{"compound": "InSb", "space_group": "F-43m", "system": "in shear on (111) along [11-2], other stresses relaxed", "method": "r²SCAN", "τ_true at shear strain γ = 21% [GPa]": 2.48, "τ_true at shear strain γ = 24.5% [GPa]": 2.65, "τ_true at shear strain γ = 28% [GPa]": 2.75, "τ_true at shear strain γ = 31.5% [GPa]": 2.77, "τ_true at shear strain γ = 35% [GPa]": 2.72, "τ_true at shear strain γ = 38.5% [GPa]": 2.63}
{"compound": "Co (cobalt metal)", "space_group": "P6₃/mmc, no. 194", "system": "under (10-10)[0001] shear, all other stress components relaxed", "method": "RPBE", "τ_true at shear strain γ = 1.4% [GPa]": 1.27, "τ_true at shear strain γ = 3.5% [GPa]": 3.11, "τ_true at shear strain γ = 5.2% [GPa]": 4.51, "τ_true at shear strain γ = 6.1% [GPa]": 5.10, "τ_true at shear strain γ = 7% [GPa]": 5.58, "τ_true at shear strain γ = 8.8% [GPa]": 5.80}
{"compound": "Ag", "space_group": "Fm-3m", "system": "in shear on (110) along [001], other stresses relaxed", "method": "RPBE", "remark": "past the first instability in r2SCAN", "τ_true at shear strain γ = 17.5% [GPa]": 5.07, "τ_true at shear strain γ = 21% [GPa]": 5.53, "τ_true at shear strain γ = 24.5% [GPa]": 5.65, "τ_true at shear strain γ = 28% [GPa]": 5.47}
{"compound": "KTaO₃ (potassium metatantalate)", "space_group": "Pm-3m, no. 221", "system": "cubic perovskite lattice, sheared along [1-10] on the (110) plane, other strains unconstrained", "method": "RPBE", "remark": "past the first instability in r2SCAN", "τ_true at shear strain γ = 1.4% [GPa]": 2.19, "τ_true at shear strain γ = 3.5% [GPa]": 5.42, "τ_true at shear strain γ = 7% [GPa]": 10.5, "τ_true at shear strain γ = 10.5% [GPa]": 15.1, "τ_true at shear strain γ = 14% [GPa]": 18.9, "τ_true at shear strain γ = 17.5% [GPa]": 21.8}
{"compound": "Pd (palladium)", "space_group": "Fm-3m, no. 225", "system": "under (111)[-1-12] shear, all other stress components relaxed", "method": "PBEsol", "remark": "past the first instability in r2SCAN", "τ_true at shear strain γ = 10.5% [GPa]": 4.62, "τ_true at shear strain γ = 14% [GPa]": 6.15, "τ_true at shear strain γ = 17.5% [GPa]": 7.34, "τ_true at shear strain γ = 21% [GPa]": 8.08, "τ_true at shear strain γ = 24.5% [GPa]": 8.36, "τ_true at shear strain γ = 28% [GPa]": 8.37}
{"compound": "TaAl₃ (tantalum trialuminide)", "space_group": "I4/mmm, no. 139", "system": "D0_22, (001)[010] shear superposed on 4 GPa hydrostatic pressure, other stresses relaxed, stress and strain counted from the hydrostatically loaded cell", "method": "PBEsol", "τ_true at shear strain γ = 1.4% [GPa]": 1.68, "τ_true at shear strain γ = 3.5% [GPa]": 4.17, "τ_true at shear strain γ = 7% [GPa]": 8.10, "τ_true at shear strain γ = 10.5% [GPa]": 11.6, "τ_true at shear strain γ = 14% [GPa]": 14.6, "τ_true at shear strain γ = 17.5% [GPa]": 16.8}
{"compound": "BP", "space_group": "F-43m", "system": "in shear on (111) along [11-2], other stresses relaxed", "method": "RPBE", "τ_true at shear strain γ = 21% [GPa]": 20.8, "τ_true at shear strain γ = 24.5% [GPa]": 22.1, "τ_true at shear strain γ = 28% [GPa]": 23.2, "τ_true at shear strain γ = 31.5% [GPa]": 23.9, "τ_true at shear strain γ = 35% [GPa]": 24.6, "τ_true at shear strain γ = 38.5% [GPa]": 25.4}
{"compound": "NiAl (nickel monoaluminide)", "space_group": "Pm-3m, no. 221", "system": "under (001)[100] shear, all other stress components relaxed", "method": "r²SCAN", "τ_true at shear strain γ = 1.4% [GPa]": 1.86, "τ_true at shear strain γ = 3.5% [GPa]": 4.64, "τ_true at shear strain γ = 7% [GPa]": 9.21, "τ_true at shear strain γ = 10.5% [GPa]": 13.4, "τ_true at shear strain γ = 14% [GPa]": 16.9, "τ_true at shear strain γ = 17.5% [GPa]": 19.8}